First-principles data

Formula, Space group, System, Theory, Remark, Result
NbReSe4, "P-6m2, No. 187", -, PBE+D3(BJ), -, average volume per atom 20 Å³ per atom
ordered Mg0.5Hg0.5S5, "C2/m, No. 12", -, MACE-MPA-0 (machine-learned potential), doubtful: it includes the strain energy of another functional's geometry, heat of formation 0.1 eV/atom
LaMnGe2O7, "Cmme, No. 67", -, PBE+U, -, lattice parameter along the a axis 8.140 Å; cell parameter along the b axis 14.21 Å; lattice parameter c 4.787 Å
Pb2FeTaO6, P4/mmm, +2% biaxial strain in the (100) plane, MACE-MPA-0 (machine-learned potential), -, average volume per atom 14 Å³ per atom
ordered CdSe0.5Te0.5, "R3m, No. 160", under biaxial strain of +1% in the (0001) plane, DFT (PBE), -, lattice parameter along the a axis 4.578 Å; lattice parameter c 22.03 Å; density ρ 5.375 g/cm^3; average nearest-neighbor distance 2.738 Å; d_min(Cd–first shell) 2.682 Å; longest Cd–X distance (X = first-shell neighbor) 2.864 Å
W3MoS4Se4, Pm, -, r2SCAN+rVV10, -, hole effective mass (harmonic mean over directions) 0.729 m_e
HfWO4, "P4/mmm, No. 123", -, SevenNet-l3i5 (machine-learned potential), -, lowest zone-center optical phonon frequency (negative if imaginary) -186.4 cm^-1
NbMo3S8, P-6m2, -, GFN1-xTB (tight binding), doubtful: it relaxed to a cell whose proportions differ from the given one's by over 8%, average volume per atom 17 Å³ per atom
TaFe6Si6, "P6/mmm, No. 191", -, DFT (PBE), not the ground state, magnetic moment per atom 0.6 μB/atom
ReSSe, "R3m, No. 160", -, optB88-vdW, -, average DOS within approximately ±0.2 eV of the Fermi level 0.927 states/eV per atom; ⟨vF⟩ 2.577 10⁵ m/s; Hill shear modulus 20.23 GPa; Young's modulus (Voigt–Reuss–Hill average) 52.36 GPa; C11 88.34 GPa; C12 12.49 GPa
TiTaNbC3, "I4mm, No. 107", -, r2SCAN meta-GGA, -, average volume per atom 11 Å³ per atom
Na3LiZn2S4, "Imm2, No. 44", uniaxial strain ε = +2.4% along [100], HSE06@PBE, -, calculated energy gap 2.6 eV